According to r²SCAN+rVV10, PmHBr2 (space group R3m) has a nearest neighbours (Pm–H) of 2.27 Å and a nearest neighbours (Pm–Br) of 2.99 Å. According to DFT (r2SCAN), triclinic Ag2In8Sn (space group #2) has a nearest neighbours (Ag–In) of 2.86 Å and a nearest neighbours (In–Sn) of 2.99 Å.